crystal	symmetry	experiment	theory	remark	result
Fm-3m CaSe(100) on a R-3m CdCN2(11-20) substrate	-	-	r2SCAN+rVV10 with HSE06 band edges	-	Ev(CaSe) - Ev(CdCN2) 0.630 eV; Ec(CaSe) - Ec(CdCN2) -0.121 eV
tetragonal dihafnium silicide	I4/mcm	formation enthalpy -190 kJ/mol (298 K)	DFT-r2SCAN	-	ΔEf -0.79 eV per atom
Sb(0001)/rock salt-structured NaCl(110) stack	-	-	r2SCAN+rVV10	this method failed a lab check: a work of adhesion's change between two substrates	ideal work of separation 0.260 J/m²; work of adhesion (capped at twice the metal surface energy) 0.259 J/m²; contact angle θ 97.8 degrees
Lu3Si5–InGaP2(001) interface	-	-	DFT-r2SCAN	-	interfacial energy 0.0110 J/m²